Calculated properties

Q: What does GGA-PBEsol give for a (010)-oriented PtPdSi2 surface (Pmc2_1) (film 12.0 angstroms in thickness)?
A: The density of states N(E) averaged over approximately EF ± 0.2 eV is 0.481 states/eV per atom.

Q: What does GGA-PBEsol give for an iron substitutional on tin in SnSeO4 (Pnma) (sublattice concentration 1/4)?
A: The a-axis lattice constant is 8.728 Å, the length of lattice vector b is 5.936 Å, the lattice parameter c is 7.198 Å, the mean dopant–neighbour distance over the 4 closest atoms is 1.940 Å and the change in cell volume per atom is 0.257 %.